Calculated properties

[PET-MAD-S 1.6 (machine-learned potential)] BrCl₃CsNa₂Rb [Cm]: compression modulus = 18 GPa
[PET-OMAD-S (machine-learned potential)] Cs₃O₈Ta [I4̄2m]: compression modulus = 30 GPa
[PBEsol] Ag₂GeSiSr₂ [P4mm]: compression modulus = 50 GPa
[LDA] AsCa₂MgN [P4/mmm]: compression modulus = 79 GPa
[PBEsol] HgMg4Se4Te [Imm2]: compression modulus = 45 GPa
[SevenNet-0 (machine-learned potential)] KSr₃Zn₂ [P4mm]: compression modulus = 14 GPa
[EAM (force field)] CuNiPt₁₀ [Imm2]: compression modulus = 250 GPa
[rVV10] ordered CdBr₀.₂₅Cl₁.₇₅ [Pm]: compression modulus = 24 GPa